Computed values

InPt2Sc (Fm-3m) was studied in r²SCAN, where its bulk modulus B equals 158 GPa. Within r²SCAN, Pt2IrFe2 (I4/mmm) is found to have a bulk modulus B of 237 GPa. Within r2SCAN+rVV10, B3AsP2 (Imm2) is found to have a mass density of 3.82 g cm⁻³, an E_hull (compound itself excluded from the hull) of 10 meV per atom and a cohesive energy of 5.21 eV atom⁻¹. Within HSE, TaAg4Sb3O12 (R3m) is found to have a computed smallest valence-to-conduction band separation at the same k-point of 2.37 eV. Within HSE, cobalt(III) oxyhydroxide (R3m) is found to have a computed band gap of 4.1 eV. the (151) CoYSi2 surface (Cmcm) (NSP calculation) was studied in r²SCAN, where its specific surface energy equals 1.7 J/m^2. Within r²SCAN, Hf2MnCaSe6 (P312) is found to have a total magnetic moment per atom of 0.0 μB/atom. Within r²SCAN, the (11-20) surface of beta-Si3N4 (P63/m) is found to have a valence band maximum below the vacuum level of 5.2 eV. Ni2ZrYSi2 (P63/mmc) was studied in r²SCAN, where its rigidity modulus equals 78 GPa and its Young's modulus (Y) equals 195 GPa. SnV2O5 (Cmcm) was studied in r2SCAN+U+rVV10, where its mass density equals 5.13 g cm⁻³ and its E_hull (compound itself excluded from the hull) equals 56 meV per atom. V6Al7LaO18 (R-3) was studied in HSE, where its computed smallest valence-to-conduction band separation at the same k-point equals 3.45 eV, its mass density equals 4.97 g cm⁻³ and its E_hull (compound itself excluded from the hull) equals 108 meV per atom. Within r²SCAN, Y3NiHfN5 (C2/m) is found to have a mass density of 7.49 g cm⁻³, an E_hull (compound itself excluded from the hull) of 4 meV per atom and a cohesive energy of 6.35 eV atom⁻¹.